Simulation summary

| Crystal | Space group | System | Theory | Remark | Result |
|---|---|---|---|---|---|
| tetragonal Sr4MoFe3O12 | P4/mmm | - | DFT (PBE) | - | electronic density of states near the Fermi level (within about 0.4 eV) 0.292 states/eV per atom; degree of spin polarisation around E_F -34.00 %; maximum local spin moment 3.235 Bohr magnetons |
| hexagonal Y10Ge3Si3 | P-62m | -1.5% uniaxial strain along [0001] | DFT (PBEsol) | doubtful: the average over energy may be far from the value at the Fermi level itself, and can even change the other way | electronic density of states near the Fermi level (within about 0.4 eV) 0.672 states/eV per atom |
| TiTaNbC3 | P-3m1 | P-3m1 order with 0% unlike pairs | DFT (PBEsol) | - | electronic density of states near the Fermi level (within about 0.4 eV) 0.306 states/eV per atom; energy relative to the ordered P3m1 structure 10.54 meV/atom |
| tetragonal Hf2ZrNbO8 | P-4m2 | - | WC | doubtful | electronic density of states near the Fermi level (within about 0.4 eV) 0.261 states/eV per atom |
| orthorhombic WMoC | Pnc2 | +2% uniaxial strain along [100] | DFT (PBEsol) | - | electronic density of states near the Fermi level (within about 0.4 eV) 0.516 states/eV per atom; energy relative to the unstrained structure 5.877 meV/atom; axial stress under uniaxial loading (tensile positive) 7.886 GPa |
| hexagonal ZrTa8AlC6 | P-6m2 | +0.8% biaxial strain in the (0001) plane | DFT (PBEsol) | - | electronic density of states near the Fermi level (within about 0.4 eV) 0.398 states/eV per atom; energy relative to the unstrained structure 2.683 meV/atom; ⟨σ_∥⟩ (tension positive) 4.074 GPa |
| orthorhombic V2TaNbO8 | Imm2 | -1.6% uniaxial strain along [010] | DFT (PBE) | - | electronic density of states near the Fermi level (within about 0.4 eV) 0.376 states/eV per atom; degree of spin polarisation around E_F 93.55 %; maximum local spin moment 1.754 Bohr magnetons; energy relative to the unstrained structure 3.780 meV/atom; axial stress under uniaxial loading (tensile positive) -6.449 GPa |
| Zr8N5 | P-4m2 | - | DFT (r2SCAN) | - | electronic density of states near the Fermi level (within about 0.4 eV) 0.470 states/eV per atom |
| fcc nickel | - | spins alternating (111) planes | DFT (PBE) | doubtful: the average over energy may be far from the value at the Fermi level itself, and can even change the other way | electronic density of states near the Fermi level (within about 0.4 eV) 2.096 states/eV per atom |
| tetragonal PdCo2GeSi2 | P4mm | at 4 GPa | DFT (r2SCAN) | doubtful | electronic density of states near the Fermi level (within about 0.4 eV) 0.391 states/eV per atom; degree of spin polarisation around E_F -28.69 % |
| orthorhombic AlB7P8 | Imm2 | at 1 GPa | r2SCAN+rVV10 | - | electronic density of states near the Fermi level (within about 0.4 eV) 0.049 states/eV per atom |
| hexagonal CrNb3S6 | P6322 | - | DFT (r2SCAN) | - | electronic density of states near the Fermi level (within about 0.4 eV) 0.156 states/eV per atom; degree of spin polarisation around E_F 76.77 %; maximum local spin moment 2.663 Bohr magnetons |
| orthorhombic NbMo3O8 | Cmmm | - | DFT (r2SCAN) | - | electronic density of states near the Fermi level (within about 0.4 eV) 0.329 states/eV per atom |
| Pt3CoSi4 | P21/m | +2% biaxial strain in the (010) plane | DFT (LDA) | - | electronic density of states near the Fermi level (within about 0.4 eV) 0.266 states/eV per atom; energy relative to the unstrained structure 8.761 meV/atom; ⟨σ_∥⟩ (tension positive) 4.705 GPa |
| orthorhombic HfMoTe4 | Pmn21 | - | rev-vdW-DF2 | - | electronic density of states near the Fermi level (within about 0.4 eV) 0.622 states/eV per atom |
| rhombohedral SnSi6 | R3m | on the lattice of GeSi6 | GFN1-xTB (tight binding) | - | electronic density of states near the Fermi level (within about 0.4 eV) 0.104 states/eV per atom |
| monoclinic Al6N5Sb | Cm | - | LAK | - | electronic density of states near the Fermi level (within about 0.4 eV) 0.087 states/eV per atom |
| trigonal Ge7SiC8 | P3m1 | -1.6% biaxial strain in the (0001) plane | rev-vdW-DF2 | - | electronic density of states near the Fermi level (within about 0.4 eV) 0.168 states/eV per atom; energy relative to the unstrained structure 7.486 meV/atom; ⟨σ_∥⟩ (tension positive) -5.882 GPa |
| cubic vanadium disulfide | Pa-3 | +2% biaxial strain in the (001) plane | DFT (PBEsol) | doubtful | electronic density of states near the Fermi level (within about 0.4 eV) 0.926 states/eV per atom; degree of spin polarisation around E_F 53.15 % |
| Pb2Si4C3Ge3 | P3m1 | - | DFT (LDA) | - | electronic density of states near the Fermi level (within about 0.4 eV) 0.257 states/eV per atom |
| monoclinic TiHf2NbO8 | C2/m | - | DFT (PBE) | doubtful | electronic density of states near the Fermi level (within about 0.4 eV) 0.299 states/eV per atom; degree of spin polarisation around E_F 63.28 % |
| monoclinic Si2GeSn | Cm | -1.2% uniaxial strain along [100] | DFT (LDA) | - | electronic density of states near the Fermi level (within about 0.4 eV) 0.126 states/eV per atom; energy relative to the unstrained structure 1.292 meV/atom; axial stress under uniaxial loading (tensile positive) -1.424 GPa |
| Nb4CN3 | P3m1 | P3m1 order with 25% unlike pairs | DFT (LDA) | - | electronic density of states near the Fermi level (within about 0.4 eV) 0.397 states/eV per atom; energy relative to the ordered P-6m2 structure -27.83 meV/atom |
| Ta2NbCo9 | P-3m1 | -1.5% uniaxial strain along [11-20] | DFT (PBEsol) | - | electronic density of states near the Fermi level (within about 0.4 eV) 1.073 states/eV per atom; energy relative to the unstrained structure 3.416 meV/atom; axial stress under uniaxial loading (tensile positive) -6.315 GPa |